First-principles data

Crystal  Case  Functional  Remark  Result
amorphous In-Zn mixed oxide with a molar In-to-Zn ratio of 5:1  In atom (bonded to 6 O at 2.12 to 2.31 Å), sample 4, generated by quenching, no defect introduced  LAK on r²SCAN geometries  such values missed their lab check, which had only other elements; a learned potential made the glass  ¹¹⁵In quadrupolar coupling constant C_Q 89 MHz
amorphous In-Ga-Zn oxide (In:Ga:Zn = 10:1:1)  In atom (bonded to 5 O; 2.97 Å from the defect) at an O vacancy (charge +2; the missing O was bonded to 4 In; nearest metals In at 2.1 Å, In at 2.2 Å, In at 2.5 Å, In at 2.7 Å and In at 3.0 Å)  LAK on r²SCAN geometries  such values missed their lab check, which had only other elements; a learned potential made the glass; includes a lasting rearrangement of the glass  ¹¹⁵In quadrupolar coupling constant C_Q 256 MHz
amorphous In-Zn oxide (In:Zn = 1:3)  In atom (bonded to 5 O; 2.95 Å from the defect) at an O vacancy holding two H (charge +2; as one H on metal and a hydroxyl; the missing O was bonded to 3 In and 1 Zn; nearest metals Zn at 1.7 Å, In at 2.0 Å, In at 2.6 Å, In at 3.0 Å and In at 3.6 Å)  HSE06 on r²SCAN geometries  such values missed their lab check, which had only other elements; a learned potential made the glass  ¹¹⁵In quadrupolar coupling constant C_Q -299 MHz
amorphous multicomponent oxide with In, Ga and Zn cations in a mole ratio of 3:1:1  In atom (bonded to 6 O at 2.10 to 2.45 Å), sample 6, generated by quenching, no defect introduced  LAK on r²SCAN geometries  such values missed their lab check, which had only other elements; a learned potential made the glass  ¹¹⁵In quadrupolar coupling constant C_Q -140 MHz
amorphous multicomponent oxide with In, Ga and Zn cations in a mole ratio of 3:2:1  In atom (bonded to 6 O at 2.06 to 2.21 Å), sample 7, generated by quenching, no defect introduced  r²SCAN with semicore states  such values missed their lab check, which had only other elements; a learned potential made the glass  ¹¹⁵In quadrupolar coupling constant C_Q 150 MHz
amorphous In-Ga mixed oxide with a molar In-to-Ga ratio of 3:1  In atom (bonded to 6 O at 2.03 to 2.51 Å), sample 7, generated by quenching, no defect introduced  LAK on r²SCAN geometries  such values missed their lab check, which had only other elements; a learned potential made the glass; the sign means little, as η is near 1  ¹¹⁵In quadrupolar coupling constant C_Q -343 MHz
amorphous In-Ga-Zn oxide (In:Ga:Zn = 1:1:2)  In atom (with a share of the trapped electrons; neighbours O at 2.13, 2.18, 2.31, 2.39 and 2.46 Å; nearest metal Zn at 2.77 Å; 3.63 Å from the defect) at interstitial H (charge -1; as a hydroxyl; nearest metals Zn at 2.4 Å, Zn at 2.4 Å, Zn at 2.5 Å, Zn at 2.8 Å and In at 2.9 Å)  LAK on r²SCAN geometries  such values missed their lab check, which had only other elements; a learned potential made the glass; it may ionize in a larger cell; metals trap two of the electrons, and in HSE06 such forms are almost never as stable as charge +1; includes a lasting rearrangement of the glass  ¹¹⁵In quadrupolar coupling constant C_Q -278 MHz; quadrupolar asymmetry 0.47
amorphous In-Zn mixed oxide with a molar In-to-Zn ratio of 2:1  In atom (neighbours O at 2.01, 2.15, 2.35, 2.36 and 2.50 Å; H at 1.76 Å; nearest metal Zn at 3.07 Å; 1.76 Å from the defect) at an O vacancy holding one H (charge -1; as H on metal; the missing O was bonded to 3 In and 1 Zn; nearest metals In at 1.9 Å, In at 2.1 Å, In at 2.6 Å, Zn at 2.7 Å and In at 2.9 Å)  LAK on r²SCAN geometries  such values missed their lab check, which had only other elements; a learned potential made the glass; it may ionize in a larger cell; metals trap two of the electrons, and in HSE06 such forms are almost never as stable as charge +1  ¹¹⁵In quadrupolar coupling constant C_Q -432 MHz; quadrupolar asymmetry 0.54
amorphous In-Ga mixed oxide with a molar In-to-Ga ratio of 2:1  In atom (bonded to 6 O; to 5 O without the defect; 2.76 Å from the defect) at interstitial H (charge +1; as a hydroxyl; nearest metals In at 2.3 Å, In at 2.5 Å, In at 2.8 Å, In at 2.8 Å and In at 2.8 Å)  HSE06 on r²SCAN geometries  such values missed their lab check, which had only other elements; a learned potential made the glass  ¹¹⁵In quadrupolar coupling constant C_Q 284 MHz
amorphous multicomponent oxide with In, Ga and Zn cations in a mole ratio of 2:1:1  In atom (bonded to 5 O; 3.00 Å from the defect) at an O vacancy (charge 0; the missing O was bonded to 1 In and 2 Ga; nearest metals Ga at 1.1 Å, Ga at 1.7 Å, In at 2.6 Å, In at 3.0 Å and Zn at 3.3 Å)  HSE06 on r²SCAN geometries  such values missed their lab check, which had only other elements; a learned potential made the glass  ¹¹⁵In quadrupolar coupling constant C_Q -198 MHz
amorphous In-Ga mixed oxide with a molar In-to-Ga ratio of 1:2  In atom (with a share of the trapped electrons; neighbours O at 2.05, 2.16, 2.40 and 2.50 Å; nearest metal In at 2.78 Å; 4.28 Å from the defect) at interstitial H (charge -1; as a hydroxyl; nearest metals Ga at 2.4 Å, Ga at 2.6 Å, In at 2.6 Å, Ga at 2.7 Å and In at 3.0 Å)  HSE06 on r²SCAN geometries  such values missed their lab check, which had only other elements; a learned potential made the glass; metals trap two of the electrons, and in HSE06 such forms are almost never as stable as charge +1  ¹¹⁵In quadrupolar coupling constant C_Q -502 MHz; quadrupolar asymmetry 0.41
amorphous In2O3  In atom (with a share of the trapped electrons; neighbours O at 2.03, 2.18 and 2.26 Å; nearest metal In at 2.77 Å; 2.91 Å from the defect) at interstitial H (charge -1; as a hydroxyl; nearest metals In at 2.7 Å, In at 2.8 Å, In at 2.9 Å, In at 3.2 Å and In at 3.7 Å)  HSE06 on r²SCAN geometries  such values missed their lab check, which had only other elements; a learned potential made the glass; metals trap two of the electrons, and in HSE06 such forms are almost never as stable as charge +1  ¹¹⁵In quadrupolar coupling constant C_Q -423 MHz; quadrupolar asymmetry 0.68